Simulation summary

crystal, symmetry, case, functional, remark, rate of change of the diffusion barrier with equibiaxial tensile strain in the (001) plane [meV/%], "smallest signed change in migration barrier per unit tensile strain over all orientations, uniaxial stress along [100] [meV/%]", "largest (most positive) strain coefficient of the migration energy among orientations, under uniaxial tension along [100] [meV/%]"
rutile GeO2, P42/mnm, "Cr migration by the interstitial mechanism, path: the lowest for long-range travel along one line, charge +3", DFT-PBEsol, a rival form or path lies close; the supercell may bias an open shell's anisotropy; not checked against measurements, 85, -105, 148